Simulation summary

| formula | system | functional | remark | result |
|---|---|---|---|---|
| bare (110) face of tungsten | reaction Mo(cht)(CO)3 → Mo(cht)(CO)2* + CO* (Mo(cht)(CO)3 = tricarbonyl(cycloheptatriene)molybdenum) at a full inhibitor layer of butylphosphonic acid (bound by BuPO3H2 → PC4H10O3* + ½ H2; 5.4 per nm²), A = 1.48 nm² per cell | optB88-vdW//r2SCAN+rVV10 | not checked against measurements; a structure isn't fully relaxed; from a constrained structure, not a true saddle | E_TS relative to the separated reactants 8.01 eV; activation barrier from the adsorbed state 8.82 eV; ΔE_TS, inhibited minus uninhibited surface, each at its best site 12.83 eV |
| methylated amorphous SiO2 with 2.8 × 10¹⁴ Si-CH3/cm² and 1.4 × 10¹⁴ OH/cm² (SiOCH model) | reaction O-H* + SiH(NMe2)3 → O-SiH(NMe2)2* + HNMe2 (SiH(NMe2)3 = tris(dimethylamino)silane) at a full inhibitor layer of (dimethylamino)trimethylsilane (bound by SiMe3(NMe2) + H* → SiC3H9* + C2H7N; 0.7 per nm²), A = 1.45 nm² per cell | rev-vdW-DF2//r2SCAN+rVV10 | not checked against measurements; one patch of a glass that a learned potential made; the slab may have a lower form | E_TS relative to the separated reactants 1.29 eV; activation barrier from the adsorbed state 1.99 eV; ΔE_TS, inhibited minus uninhibited surface, each at its best site 1.63 eV; energy change of reaction from isolated reactants to adsorbed products -0.47 eV; ΔE, separated reactants → separated products -0.27 eV |
| Ru(0001), with a full layer of H in fcc hollows | reaction Hf(MeCp)2Me(OMe) → C14H19HfO* + H* (by C-H scission; Hf(MeCp)2Me(OMe) = methoxo(methyl)bis(methylcyclopentadienyl)hafnium), 1.01 nm² cell | rev-vdW-DF2//r2SCAN+rVV10 | r2SCAN+rVV10 missed its lab check on barriers | E_TS relative to the separated reactants 0.84 eV |
| bare (111) face of copper | reaction Ru(C6H6)(chd) → C12H13Ru* + H* (by C-H scission; Ru(C6H6)(chd) = (benzene)(1,3-cyclohexadiene)ruthenium) at a full inhibitor layer of aniline (bound by aniline → C6H6N* + ½ H2; 5.4 per nm²), A = 1.48 nm² per cell | r2SCAN+rVV10 | not checked against measurements; a surface atom is drawn up, over an unknown barrier; from a constrained structure, not a true saddle | E_TS relative to the separated reactants 3.04 eV; activation barrier from the adsorbed state 3.52 eV; ΔE_TS, inhibited minus uninhibited surface, each at its best site 3.06 eV |
| amorphous HfO2 surface with an OH density of 6.7 nm⁻² | reaction O-H* + GaCl3 → O-GaCl2* + HCl at a full inhibitor layer of aniline (bound by aniline + OH* → C6H6N* + H2O; 4.2 per nm²), less one molecule per cell,, A = 1.19 nm² per cell | HSE06-D3(BJ)//r2SCAN+rVV10 | not checked against measurements; one patch of a glass that a learned potential made | E_TS relative to the separated reactants -0.64 eV; activation barrier from the adsorbed state 0.59 eV; ΔE_TS, inhibited minus uninhibited surface, each at its best site 0.71 eV; energy change of reaction from isolated reactants to adsorbed products -1.13 eV; ΔE, separated reactants → separated products -0.77 eV |
| clean TiN(100) | reaction [C4H9S]* + Y(MeCp)3 → MeCp* + [C4H9S]Y(MeCp)2 (Y(MeCp)3 = tris(methylcyclopentadienyl)yttrium) at a full inhibitor layer of butanethiol (bound by BuSH → C4H9S* + ½ H2; 5.6 per nm²), less one molecule per cell,, A = 1.78 nm² per cell | optB88-vdW//r2SCAN+rVV10 | not checked against measurements; from a constrained structure, not a true saddle; the reference layer relaxed to a lower form | E_TS relative to the separated reactants 3.60 eV |
| amorphous InGaZnO4 surface with an OH density of 6.9 nm⁻² | reaction Ru(tmm)(CO)3 → Ru(tmm)(CO)2* + CO (Ru(tmm)(CO)3 = tricarbonyl(trimethylenemethane)ruthenium) at a full inhibitor layer of aniline (bound by aniline + OH* → C6H6N* + H2O; 4.3 per nm²), A = 1.16 nm² per cell | optB88-vdW//r2SCAN+rVV10 | not checked against measurements; from a constrained structure, not a true saddle; one patch of a glass that a learned potential made; the slab has a lower form | E_TS relative to the separated reactants 3.70 eV; activation barrier from the adsorbed state 4.43 eV; ΔE_TS, inhibited minus uninhibited surface, each at its best site 3.13 eV |